Q: What does ωB97M-V//ωB97X-D3(BJ) give for the gas-phase dissociation AlCl2(NHMe)⁺ → AlCl2⁺ + NHMe (remark: not checked against measurements)?
A: The ΔE of dissociation at 0 K is 3.07 eV.

Q: What does HSE06 on r²SCAN geometries give for an H atom (of a hydroxyl; nearest O at 0.969 and 2.27 Å; its O has Zn at 2.03 Å (which has 4 O), In at 2.36 Å (6 O), In at 2.39 Å (6 O)) at interstitial H (charge +1; as a hydroxyl; nearest metals Zn at 2.4 Å, In at 2.7 Å, Ga at 2.8 Å, In at 2.8 Å and Zn at 3.0 Å) in amorphous indium gallium zinc oxide with an atomic ratio of In:Ga:Zn = 5:1:3 (remark: such values missed their lab check, which had only other elements; a learned potential made the glass)?
A: The NQCC C_Q for ²H is 0.297 MHz and the quadrupole asymmetry parameter η is 0.05.

Q: What does CCSD(T)//PBE0-D3(BJ) give for the gas-phase reaction SnH2F2 → SnH2F + F?
A: The bond dissociation enthalpy (BDE) at 298 K is 494.0 kJ mol⁻¹.

Task: estimate the ωB97M-V/SMD//B3LYP-D4 with 12 explicit outer waters result for the aqueous equilibrium [Au(H2O)4]³⁺ + C3H4N2 ⇌ [Au(C3H4N2)(H2O)3]³⁺ + H2O (ligand, in any protonation state: imidazole) (remark: this method missed its lab check; the method's mean absolute error on like measurements is 1.8 log units).
Answer: base-10 logarithm of the binding constant K at 25 °C 13.2 and Δ_rG° at 25 °C -75.6 kJ mol⁻¹

Task: estimate the optB88-vdW//rev-vdW-DF2 result for an adlayer of chd on Al-terminated RuAl(100) (1.61 nm² cell, chd: 1,3-cyclohexadiene) (remark: not checked against measurements).
Answer: mean adsorption energy per adsorbate at 0.6 per nm² (negative values mean binding) -1.82 eV, mean adsorption energy per adsorbate at 1.2 per nm² (negative values mean binding) -1.87 eV, mean adsorption energy per adsorbate at 1.9 per nm² (negative values mean binding) -1.87 eV and mean adsorption energy per adsorbate at 2.5 per nm² (negative values mean binding) -1.89 eV

Task: estimate the DFT (r2SCAN) result for the Σ31 (651)[-111] symmetric tilt grain boundary in bcc Fe (remark: this method missed its lab check; r2SCAN probably overstates its magnetism; may depend on the cell's size).
Answer: grain-boundary energy, γ_GB 1.105 J/m^2 and interfacial excess volume per unit area 0.14 Å

Q: What does LAK on r²SCAN geometries give for an In atom (neighbours O at 2.00, 2.05, 2.13 and 2.18 Å; nearest metal Zn at 3.15 Å; 2.49 Å from the defect) at an O vacancy (charge +1; the missing O was bonded to 1 In and 3 Zn; nearest metals Zn at 1.5 Å, Zn at 2.1 Å, In at 2.5 Å, Zn at 3.5 Å and Ga at 3.6 Å) in amorphous In-Ga-Zn oxide (In:Ga:Zn = 2:1:2) (remark: not checked against measurements; a learned potential made the glass; it may ionize in a larger cell; the isotropic part lacks core polarization; this form is never the stable one in HSE06)?
A: The isotropic part of the ¹¹⁵In hyperfine tensor is 262 MHz, the ¹¹⁵In HFCC (smallest-magnitude principal component) is 241 MHz, the ¹¹⁵In A-tensor principal value (middle by absolute value) is 246 MHz and the largest-magnitude principal value of the ¹¹⁵In hyperfine tensor is 299 MHz.

Q: What does r²SCAN ΔSCF on r²SCAN+rVV10 geometries give for a Si atom (bonded to N and 3 C) of intact adsorbed trimethyl(pyrrolidino)silane on HfO₂(-111) (monoclinic, hydroxylated, 2.3 terminal OH nm⁻² + 2.3 bridging OH nm⁻²) (at a coverage of 0.76/nm²) (remark: not checked against measurements)?
A: The core-level Si 2p3/2 binding-energy shift (relative to Si bonded to N and 3 C in gaseous SiMe3(NC4H8)) is 0.21 eV, the initial-state part of the Si 2p3/2 shift (relative to Si bonded to N and 3 C in gaseous SiMe3(NC4H8)) is 1.25 eV and the final-state (screening) part of the Si 2p3/2 shift (relative to Si bonded to N and 3 C in gaseous SiMe3(NC4H8)) is -1.04 eV.

Task: estimate the DFT (r2SCAN) result for an O atom (bonded to 2 In and 2 Zn; 3.12 Å from the defect) at an O vacancy holding one H (charge +1; as H on metal; the missing O was bonded to 2 In and 1 Zn; nearest metals In at 2.0 Å, In at 2.1 Å, Zn at 2.2 Å, Zn at 3.1 Å and Ga at 3.2 Å) in amorphous InGaZnO4 of low density (5.24 g/cm³) (remark: such values missed their lab check; a learned potential made the glass).
Answer: ¹⁷O QCC (C_Q) -2.07 MHz and quadrupole asymmetry parameter η 0.53

Task: estimate the rev-vdW-DF2 result for CH₂NCCH on the mixed nickel/silicon-terminated NiSi (111) surface (remark: this method missed its lab check on binding energies).
Answer: G_ads (harmonic), 10 Pa, 200 °C -2.20 eV, G_ads (harmonic), 10 Pa, 300 °C -1.88 eV and G_ads (harmonic), 10 Pa, 400 °C -1.57 eV

Task: estimate the harmonic transition-state theory on r²SCAN+rVV10//rev-vdW-DF2 result for the reaction Ir(Me-amd)(CO)2* → Ir(CO)2* + Me-amd* on Si-terminated IrSi(011) (axes b < a < c) (Me-amd: N,N'-dimethylacetamidinate) (remark: the same calculation in rev-vdW-DF2 missed its lab check on barriers).
Answer: lg(k_fwd/s⁻¹) at 200 °C 10.0, lg(k_fwd/s⁻¹) at 300 °C 10.5, lg(k_fwd/s⁻¹) at 400 °C 10.8, log10 k_b (s⁻¹ per site, unit coverages) at 300 °C 1.0 and log10 of the fraction of gas-phase collisions with the surface that lead to reaction at 300 °C 0.0

Q: What does r²SCAN + SOC give for TiP-type ZrAs in P63/mmc (r2SCAN structure)?
A: The resistivity–mean free path product for transport along a, constant-λ approximation is 24.6 ×10⁻¹⁶ Ω m², the ρλ along the c axis at constant λ is 40.4 ×10⁻¹⁶ Ω m² and the resistivity × mean free path (constant MFP, based on direction-averaged conductivity) is 28.3 ×10⁻¹⁶ Ω m².